{"compound": "polar orthorhombic (Pca21) Hf0.5Zr0.5O2 with Gd on 12.5% of the cation sites and Ta on 12.5% of the cation sites", "system": "stress-free, one quasi-random Hf12Zr12Gd4Ta4O64 cell, single domain, axis 1 the long one and 3 along the polarization as counted from fluorite", "method": "r2SCAN+rVV10", "remark": "not checked against measurements", "elastic constant C44 [GPa]": 87, "elastic constant C55 [GPa]": 83, "elastic constant C66 [GPa]": 123}
{"compound": "substitutional nitrogen impurity (N_O) in an amorphous oxide of In and Zn in the atomic ratio 1:2", "system": "O site originally coordinated by four In atoms at 2.11, 2.13, 2.26 and 2.32 Å", "method": "DFT-r2SCAN", "remark": "a learned potential made the glass; not checked against measurements, and a related check on crystals missed; one site in one model", "reaction energy of filling the O vacancy (negative if favourable) (from ½N2, charge 0 when empty and -1 when filled, Fermi level at the conduction band minimum) [eV]": 0.73, "reaction energy of filling the O vacancy (negative if favourable) (from ½N2, charge +2 when empty and -1 when filled, Fermi level at the conduction band minimum) [eV]": 0.89}
{"compound": "the aqueous oxidation of the In-P bond of In(OH)2(H2O)-PH2 (a cluster model of InP) by Br2", "system": "3 further explicit waters, etchant at 1 mol/L", "method": "r2SCAN-D4/SMD//B3LYP-D4", "remark": "this method missed its lab check; includes the metal's uptake of water; the metal may hold too few waters", "Gibbs energy of the reactant complex relative to the separated reactants (25 °C) [kJ/mol]": -3.2, "Gibbs energy of the product complex relative to the separated reactants (25 °C) [kJ/mol]": -300.7}
{"compound": "V_O in amorphous Ga-Zn-O (Ga:Zn = 2:1 at. ratio)", "system": "168-atom model no. 2, EF = E_CBM, chemical potential from ½O2", "method": "HSE06 (relaxed in HSE06)", "remark": "a learned potential made the glass; not checked against measurements", "lowest formation energy plus long-range migration barrier (charge +2) [eV]": 5.12}
{"compound": "Y(SO4)(H2O)7⁺ (aq)", "system": "square antiprismatic, singlet, ligand bound by 1 sulfuryl O; ligand, in any protonation state: sulfate", "method": "ωB97M-V/SMD//B3LYP-D4 with no outer waters", "HOMO energy [eV]": -9.959, "LUMO energy (may be a diffuse state) [eV]": 0.363, "continuum solvation energy [kJ/mol]": -660.2, "dipole moment (about the center of mass) [D]": 36.44}
{"compound": "clean w-ZnO(10-10)", "system": "reaction ZnCl2(THF)* + 2 H* (on O) → Zn vacancy holding 2 H + ZnCl2(THF)(g) at a top Zn atom (originally bonded to 3 O), in-plane supercell area: 1.34 nm2", "method": "rev-vdW-DF2//r2SCAN+rVV10", "remark": "not checked against measurements; a state may be metastable", "desorption energy of the etch product [eV]": 2.72}
{"compound": "AlI3* dissociation to AlI2* + I* at the (111) surface of copper", "method": "optB88-vdW//rev-vdW-DF2", "remark": "the same calculation in rev-vdW-DF2 missed its lab check; it probably has a faster way to split", "activation barrier from the adsorbed reactant [eV]": 0.09, "energy of the transition state relative to the gas-phase reactant [eV]": -2.25}
{"compound": "V_Mo–H_ad complex (V = vanadium) in free-standing ML 2H-MoS2", "method": "r2SCAN+rVV10", "remark": "not checked against measurements", "formation energy when neutral (from bcc V, H2 gas and bcc Mo) [eV]": 0.27}